First-principles data

| Formula | Case | Method | Remark | Standard deviation of the initial-state O 1s core-level shift across atoms [eV] | min. O 1s ΔEB (initial state, vs. mean) [eV] | Maximum initial-state O 1s binding-energy shift relative to the mean over these atoms [eV] |
|---|---|---|---|---|---|---|
| a-InGaZnO4 | 96 O atoms, quenched sample no. 2, free of defects | r2SCAN | not checked against measurements; a learned potential made the glass | 0.34 | -0.81 | 0.64 |